Simulation summary

| formula | method | remark | breaking C-O bond distance at the TS [Å] | magnitude of the imaginary vibrational wavenumber at the saddle point, slab kept rigid [cm⁻¹] | net atomic Bader charges summed over the adsorbate in the transition state [e] | change in forward activation energy on including zero-point energy [eV] |
|---|---|---|---|---|---|---|
| the reaction COH* → OH* + C* on Cu(111) | rev-vdW-DF2 | - | 2.37 | 179 | -0.99 | -0.07 |
| COH* dissociation into OH* and C* on Mo(321) | rev-vdW-DF2 | - | 1.87 | 343 | -1.33 | -0.06 |
| HCOOH* → HCO* + OH* on Co(0001) | rev-vdW-DF2 | the barrier may be far too high, as the path may not begin at the reactant's lowest pose | 1.71 | 266 | -0.72 | -0.07 |
| CH2OH* → CH2* + OH* on Si-terminated PtSi(011) (lattice parameters b < a < c) | rev-vdW-DF2 | - | 1.86 | 452 | -0.97 | -0.07 |
| loss of one O atom from adsorbed CH3CO to the Ir(211) surface, leaving CH3C* and O* | rev-vdW-DF2 | - | 1.87 | 412 | -0.65 | -0.06 |
| the reaction HCHO* → CH2* + O* on Si-terminated ZrSi2(021) (axes c < a < b) | rev-vdW-DF2 | - | 1.66 | 444 | -1.47 | -0.07 |